Simulation summary

monoclinic SnHfO4 (space group P2/c, No. 13)
functional: r2SCAN+rVV10
formation energy from the elements: -2.88 eV per atom

orthorhombic AlNdCaO4 (space group Cmcm, No. 63), (100) surface plane
functional: r2SCAN+rVV10
γ_surf: 1.67 J m⁻²